SG4 gives SbSeCl (No. 8) (remark: doubtful: it includes the strain energy of another functional's geometry) an E − E(P21/m ordering) of -0.485 meV atom⁻¹.